{"compound": "ordered Ge0.75Si0.25", "space_group": "P3m1", "method": "PET-OMAD-S (machine-learned potential)", "ΔE_f [eV/atom]": 0.01}
{"compound": "HfWTi2Si4", "space_group": "Pmm2", "method": "HSE06", "remark": "doubtful: it includes the strain energy of another functional's geometry", "ΔE_f [eV/atom]": -0.34}
{"compound": "CsAgOsO4", "space_group": "I-4", "method": "r2SCAN+D3(BJ)", "ΔE_f [eV/atom]": -0.99}
{"compound": "Mo4CuGa", "space_group": "I422", "method": "r2SCAN", "ΔE_f [eV/atom]": 0.16}
{"compound": "BeInAlSe2S2", "space_group": "C2", "method": "PBEsol", "ΔE_f [eV/atom]": -0.80}
{"compound": "Ca3AlGa2Si2TaO14", "space_group": "C2", "method": "r2SCAN+rVV10", "remark": "doubtful: it includes the strain energy of another functional's geometry", "ΔE_f [eV/atom]": -3.12}
{"compound": "Pb3Si5", "space_group": "Cm", "method": "LDA", "remark": "doubtful: it includes the strain energy of another functional's geometry", "ΔE_f [eV/atom]": 0.34}
{"compound": "Sn2Ge4SiC", "space_group": "Fmm2", "method": "rSCAN", "remark": "doubtful: it includes the strain energy of another functional's geometry", "ΔE_f [eV/atom]": 0.32}
{"compound": "YGaCO", "space_group": "R-3m", "method": "r2SCAN", "ΔE_f [eV/atom]": -1.56}
{"compound": "Li2PbGeSe2S2", "space_group": "Fmm2", "method": "PET-OMAD-S (machine-learned potential)", "ΔE_f [eV/atom]": -0.78}
{"compound": "Ta4V4Al3Sn", "space_group": "P2/m", "method": "r2SCAN", "ΔE_f [eV/atom]": -0.17}
{"compound": "WO3 (tungstic oxide)", "space_group": "P2_1/c", "method": "BEEF-vdW", "ΔE_f [eV/atom]": -2.16, "measured": "WO3 (monoclinic, P21/c): formation enthalpy = -842.7 kJ/mol (298 K)"}